Computed values

According to phonons alone in r2SCAN, at 300 K, Ta$_{2}$MoTc$_{2}$ (space group Cmmm, orthorhombic) has an electronic mean free path ℓ at T = 300 K calculated with r²SCAN of 33.9 nm.